First-principles data

Crystal	Space group	Functional	Result
Gd3Mg3InGa2	P-62m	r²SCAN	N_5d(E$_F$) of Gd in states/(eV·Gd atom) 0.21; N_4f(E$_F$) of Gd in states/(eV·Gd atom) 0.011; N_5s(E$_F$) of In in states/(eV·In atom) 0.002; N_5p(E$_F$) of In in states/(eV·In atom) 0.074; N_4s(E$_F$) of Ga in states/(eV·Ga atom) 0.002; N_4p(E$_F$) of Ga in states/(eV·Ga atom) 0.11
ScZrZn$_{17}$	R3m, no. 160	r²SCAN	N_3d(E$_F$) of Sc in states/(eV·Sc atom) 0.76; N_4d(E$_F$) of Zr in states/(eV·Zr atom) 0.75; N_3d(E$_F$) of Zn in states/(eV·Zn atom) 0.005
Mg$_3$Pd$_4$Ga	I4/mmm, no. 139	r²SCAN	N_4d(E$_F$) of Pd in states/(eV·Pd atom) 0.27; N_4s(E$_F$) of Ga in states/(eV·Ga atom) 0.092; N_4p(E$_F$) of Ga in states/(eV·Ga atom) 0.64
Ag$_3$Ga$_2$Sn	Cmcm, no. 63	r²SCAN	N_4d(E$_F$) of Ag in states/(eV·Ag atom) 0.062; N_4s(E$_F$) of Ga in states/(eV·Ga atom) 0.12; N_4p(E$_F$) of Ga in states/(eV·Ga atom) 0.42; N_5s(E$_F$) of Sn in states/(eV·Sn atom) 0.094; N_5p(E$_F$) of Sn in states/(eV·Sn atom) 0.43
Y$_3$AuC	Pnma, no. 62	r²SCAN	N_4d(E$_F$) of Y in states/(eV·Y atom) 0.90; N_5d(E$_F$) of Au in states/(eV·Au atom) 0.056; N_2p(E$_F$) of C in states/(eV·C atom) 0.21
Ca$_2$Rh$_4$InSn$_3$	P$\bar{4}$m2, no. 115	r²SCAN	N_3d(E$_F$) of Ca in states/(eV·Ca atom) 0.30; N_4d(E$_F$) of Rh in states/(eV·Rh atom) 0.46; N_5s(E$_F$) of In in states/(eV·In atom) 0.064; N_5p(E$_F$) of In in states/(eV·In atom) 0.44; N_5s(E$_F$) of Sn in states/(eV·Sn atom) 0.050; N_5p(E$_F$) of Sn in states/(eV·Sn atom) 0.40
MoPd$_4$Pt$_5$	P4/mmm, no. 123	r²SCAN	N_4d(E$_F$) of Mo in states/(eV·Mo atom) 1.07; N_4d(E$_F$) of Pd in states/(eV·Pd atom) 1.33; N_5d(E$_F$) of Pt in states/(eV·Pt atom) 1.25
LaMgPdSi2	I-4m2	r²SCAN	N_5d(E$_F$) of La in states/(eV·La atom) 0.42; N_4f(E$_F$) of La in states/(eV·La atom) 0.063; N_4d(E$_F$) of Pd in states/(eV·Pd atom) 0.15; N_3p(E$_F$) of Si in states/(eV·Si atom) 0.24
Y$_4$RhAl$_3$	Pmm2, no. 25	r²SCAN	N_4d(E$_F$) of Y in states/(eV·Y atom) 0.89; N_4d(E$_F$) of Rh in states/(eV·Rh atom) 0.37; N_3p(E$_F$) of Al in states/(eV·Al atom) 0.44
La$_2$Pd$_4$AgSn$_3$	P$\bar{4}$m2, no. 115	r²SCAN	N_5d(E$_F$) of La in states/(eV·La atom) 0.90; N_4f(E$_F$) of La in states/(eV·La atom) 0.10; N_4d(E$_F$) of Pd in states/(eV·Pd atom) 0.29; N_4d(E$_F$) of Ag in states/(eV·Ag atom) 0.074; N_5s(E$_F$) of Sn in states/(eV·Sn atom) 0.050; N_5p(E$_F$) of Sn in states/(eV·Sn atom) 0.67
YIrGa$_3$	Pm$\bar{3}$m, no. 221	r²SCAN	N_4d(E$_F$) of Y in states/(eV·Y atom) 0.48; N_5d(E$_F$) of Ir in states/(eV·Ir atom) 0.63; N_4s(E$_F$) of Ga in states/(eV·Ga atom) 0.054; N_4p(E$_F$) of Ga in states/(eV·Ga atom) 0.23
Tl4TeSe4	C2/m	r2SCAN+rVV10	N_6s(E$_F$) of Tl in states/(eV·Tl atom) 0.003; N_6p(E$_F$) of Tl in states/(eV·Tl atom) 0.001; N_5s(E$_F$) of Te in states/(eV·Te atom) 0.001; N_5p(E$_F$) of Te in states/(eV·Te atom) 0.009; N_4p(E$_F$) of Se in states/(eV·Se atom) 0.008
Ca$_3$InAl	Cmcm, no. 63	r²SCAN	N_3d(E$_F$) of Ca in states/(eV·Ca atom) 0.35; N_5s(E$_F$) of In in states/(eV·In atom) 0.035; N_5p(E$_F$) of In in states/(eV·In atom) 0.37; N_3p(E$_F$) of Al in states/(eV·Al atom) 0.50
Ba$_4$Zn$_3$In	Pmm2, no. 25	r²SCAN	N_5d(E$_F$) of Ba in states/(eV·Ba atom) 0.95; N_3d(E$_F$) of Zn in states/(eV·Zn atom) 0.006; N_5s(E$_F$) of In in states/(eV·In atom) 0.014; N_5p(E$_F$) of In in states/(eV·In atom) 0.49
FeRhGe	P4/nmm, no. 129	r²SCAN	N_3d(E$_F$) of Fe in states/(eV·Fe atom) 0.40; N_4d(E$_F$) of Rh in states/(eV·Rh atom) 0.25; N_4s(E$_F$) of Ge in states/(eV·Ge atom) 0.020; N_4p(E$_F$) of Ge in states/(eV·Ge atom) 0.11
SrFe$_2$As$_2$ (strontium iron arsenide)	I4/mmm, no. 139	r²SCAN	N_4d(E$_F$) of Sr in states/(eV·Sr atom) 0.054; N_3d(E$_F$) of Fe in states/(eV·Fe atom) 0.11; N_4s(E$_F$) of As in states/(eV·As atom) 0.005; N_4p(E$_F$) of As in states/(eV·As atom) 0.042
Y3Pd4Zn4	Immm	r²SCAN	N_4d(E$_F$) of Y in states/(eV·Y atom) 0.70; N_4d(E$_F$) of Pd in states/(eV·Pd atom) 0.12; N_3d(E$_F$) of Zn in states/(eV·Zn atom) 0.007
YZnAl$_2$	Cmcm, no. 63	r²SCAN	N_4d(E$_F$) of Y in states/(eV·Y atom) 1.14; N_3d(E$_F$) of Zn in states/(eV·Zn atom) 0.025; N_3p(E$_F$) of Al in states/(eV·Al atom) 0.39
Ba$_2$AuAt	R$\bar{3}$m, no. 166	r2SCAN+rVV10	N_5d(E$_F$) of Ba in states/(eV·Ba atom) 0.32; N_5d(E$_F$) of Au in states/(eV·Au atom) 0.007; N_6p(E$_F$) of At in states/(eV·At atom) 0.021
La$_2$SnBi$_5$	Cmmm, no. 65	r2SCAN+rVV10	N_5d(E$_F$) of La in states/(eV·La atom) 0.41; N_4f(E$_F$) of La in states/(eV·La atom) 0.18; N_5s(E$_F$) of Sn in states/(eV·Sn atom) 0.082; N_5p(E$_F$) of Sn in states/(eV·Sn atom) 0.46; N_6s(E$_F$) of Bi in states/(eV·Bi atom) 0.037; N_6p(E$_F$) of Bi in states/(eV·Bi atom) 0.46
LaMgNiZn$_2$	Imm2, no. 44	r²SCAN	N_5d(E$_F$) of La in states/(eV·La atom) 1.01; N_4f(E$_F$) of La in states/(eV·La atom) 0.12; N_3d(E$_F$) of Ni in states/(eV·Ni atom) 0.48; N_3d(E$_F$) of Zn in states/(eV·Zn atom) 0.008
CaBiFe$_2$O$_6$	I4mm, no. 107	r2SCAN+U	N_3d(E$_F$) of Ca in states/(eV·Ca atom) 0.001; N_6s(E$_F$) of Bi in states/(eV·Bi atom) 0.001; N_6p(E$_F$) of Bi in states/(eV·Bi atom) 0.003; N_3d(E$_F$) of Fe in states/(eV·Fe atom) 0.088; N_2p(E$_F$) of O in states/(eV·O atom) 0.089
La$_{12}$Ni$_5$Zn	Immm, no. 71	r²SCAN	N_5d(E$_F$) of La in states/(eV·La atom) 0.88; N_4f(E$_F$) of La in states/(eV·La atom) 0.093; N_3d(E$_F$) of Ni in states/(eV·Ni atom) 0.23; N_3d(E$_F$) of Zn in states/(eV·Zn atom) 0.008
Pt$_4$Sn$_{12}$Bi	Im$\bar{3}$, no. 204	r²SCAN	N_5d(E$_F$) of Pt in states/(eV·Pt atom) 0.16; N_5s(E$_F$) of Sn in states/(eV·Sn atom) 0.067; N_5p(E$_F$) of Sn in states/(eV·Sn atom) 0.60; N_6s(E$_F$) of Bi in states/(eV·Bi atom) 0.041; N_6p(E$_F$) of Bi in states/(eV·Bi atom) 0.77